{"formula": "Li2O2", "sg": "P-62m", "case": "holes", "xc": "HSE06+SOC", "maximum PF/τ at 300 K [×10¹⁰ W/(m K² s)]": 14, "maximum PF/τ at 600 K [×10¹⁰ W/(m K² s)]": 39, "maximum PF/τ at 900 K [×10¹⁰ W/(m K² s)]": 62}
{"formula": "Bi₆O₈S", "sg": "R3̄", "case": "holes", "xc": "HSE06+SOC", "thermoelectric power at 900 K and a carrier density of 1e+18 cm⁻³ [uV/K]": 790, "thermoelectric power at 900 K and a carrier density of 1e+19 cm⁻³ [uV/K]": 592, "thermoelectric power at 900 K and a carrier density of 1e+20 cm⁻³ [uV/K]": 394, "thermoelectric power at 900 K and a carrier density of 1e+21 cm⁻³ [uV/K]": 196}
{"formula": "ordered Sn₀.₇₅Ge₀.₂₅Te", "sg": "R3m", "case": "electrons", "xc": "r2SCAN+SOC", "remark": "The undoped crystal's own electrons and holes change the coefficient by 10 μV/K or more up to 10¹⁸ per cm³ at 300 K, up to 10¹⁹ at 600 K and up to 10²⁰ at 900 K, and the second set's often at heavier doping and lower temperature too. Those values, of which some even have their sign reversed, hang on the gap, and on giving electrons and holes the same relaxation time. r2SCAN usually makes a gap too narrow. HSE06 gives these bands a gap of 0.17 eV", "thermoelectric power at 900 K and a carrier density of 1e+18 cm⁻³ [uV/K]": 96, "thermoelectric power at 900 K and a carrier density of 1e+19 cm⁻³ [uV/K]": 7, "thermoelectric power at 900 K and a carrier density of 1e+20 cm⁻³ [uV/K]": -222, "thermoelectric power at 900 K and a carrier density of 1e+21 cm⁻³ [uV/K]": -147}
{"formula": "AlGeO₃", "sg": "P3̄1m", "xc": "r2SCAN meta-GGA", "volume [Å^3/atom]": 11.7}
{"formula": "Al2SnTe", "sg": "I-42d", "xc": "r2SCAN+rVV10", "linear strain along a (%) per 1% increase in volume": 0.34, "per cent change in c-axis length for a unit-cell volume change of 1 per cent": 0.33}
{"formula": "KAuO", "sg": "I4/mmm", "case": "at 300 K", "xc": "r2SCAN meta-GGA", "force from third-order IFCs as % of that from second-order IFCs at classical thermal displacements": 22, "four-phonon percentage of the total scattering rate of heat-carrying phonons": 9, "Wigner coherence term as a percentage of total κL": 6}
{"formula": "Ag2MnCr2S6", "sg": "C2/m", "xc": "r2SCAN meta-GGA", "remark": "without LO-TO splitting", "top zone-centre optical mode [cm⁻¹]": 398}
{"formula": "Hf₃O₃N₂", "sg": "Cm", "case": "electrons", "xc": "r2SCAN+SOC", "thermoelectric power at 900 K and a carrier density of 1e+18 cm⁻³ [uV/K]": -700, "thermoelectric power at 900 K and a carrier density of 1e+19 cm⁻³ [uV/K]": -502, "thermoelectric power at 900 K and a carrier density of 1e+20 cm⁻³ [uV/K]": -304, "thermoelectric power at 900 K and a carrier density of 1e+21 cm⁻³ [uV/K]": -117}
{"formula": "LaInGeS₄", "sg": "P2₁", "case": "holes", "xc": "HSE06+SOC", "thermoelectric power at 300 K and a carrier density of 1e+18 cm⁻³ [uV/K]": 524, "thermoelectric power at 300 K and a carrier density of 1e+19 cm⁻³ [uV/K]": 328, "thermoelectric power at 300 K and a carrier density of 1e+20 cm⁻³ [uV/K]": 150, "thermoelectric power at 300 K and a carrier density of 1e+21 cm⁻³ [uV/K]": 35}
{"formula": "ZrGeTe4", "sg": "Cmc21", "xc": "HSE06+SOC", "σc/τ (undoped, 300 K) [×10¹⁸ per Ω m s]": 9.2e-06, "σc/τ (undoped, 600 K) [×10¹⁸ per Ω m s]": 0.0098, "σc/τ (undoped, 900 K) [×10¹⁸ per Ω m s]": 0.12}
{"formula": "Zn₄InAs₃", "sg": "R3̄m", "xc": "r2SCAN+SOC", "remark": "The undoped crystal's own electrons and holes change the coefficient by 10 μV/K or more up to 10²¹ per cm³ at 300 K, up to 10²¹ at 600 K and up to 10²¹ at 900 K, and the second set's often at heavier doping and lower temperature too. Those values, of which some even have their sign reversed, hang on the overlap, and on giving electrons and holes the same relaxation time. r2SCAN can close a real gap. HSE06 gives these bands no gap", "intrinsic conductivity normalised by the relaxation time τ at 300 K [×10¹⁸ per Ω m s]": 120, "intrinsic conductivity normalised by the relaxation time τ at 600 K [×10¹⁸ per Ω m s]": 120, "intrinsic conductivity normalised by the relaxation time τ at 900 K [×10¹⁸ per Ω m s]": 120}
{"formula": "cubic perovskite potassium calcium chloride", "case": "holes", "xc": "r2SCAN+SOC", "thermoelectric power at 900 K and a carrier density of 1e+18 cm⁻³ [uV/K]": 837, "thermoelectric power at 900 K and a carrier density of 1e+19 cm⁻³ [uV/K]": 639, "thermoelectric power at 900 K and a carrier density of 1e+20 cm⁻³ [uV/K]": 441, "thermoelectric power at 900 K and a carrier density of 1e+21 cm⁻³ [uV/K]": 243}